First-principles data

crystal  symmetry  system  theory  result
Pt3W  #221  in the unit cell of WNi3  HSE  min. optical phonon freq. at Γ (imag. as negative) 197.2 1/cm
MoSi2Ta2  #127  -  GGA-PBEsol  min. optical phonon freq. at Γ (imag. as negative) 93.80 1/cm; basal-plane ρe-ph at room temperature 40.10 μΩ-cm; c-axis resistivity due to electron-phonon scattering at room temperature 58.34 μΩ-cm; electron-phonon interaction constant lambda 0.621; electron mean free path (EMFP) at room temperature 3.313 nm
AgBiS2  #115  in the unit cell of AgInS2  GGA-PBEsol  min. optical phonon freq. at Γ (imag. as negative) -67.68 1/cm
CrFeTa2  #123  -  GGA-PBEsol  min. optical phonon freq. at Γ (imag. as negative) 89.18 1/cm
hexagonal GePd2  #189  -  HSE12s  min. optical phonon freq. at Γ (imag. as negative) 55.40 1/cm
CsLiTe2Zn  #156  -  r²SCAN  min. optical phonon freq. at Γ (imag. as negative) 47.01 1/cm
Fr2Ga2OSb2  #12  -  HSE  min. optical phonon freq. at Γ (imag. as negative) 33.83 1/cm
InN4ScY2  #65  +2.4% (001) biaxial strain  GGA-PBEsol  min. optical phonon freq. at Γ (imag. as negative) -36.84 1/cm